Calculated properties

Fm-3m Pt(110) on Pnma BiCuS2(100), fit 3 by r²SCAN+rVV10 with HSE06 band edges (remark: this method failed a lab check: a barrier's change between two metals on one substrate) -> n-type Schottky barrier 0.588 eV, p-type Schottky barrier 0.614 eV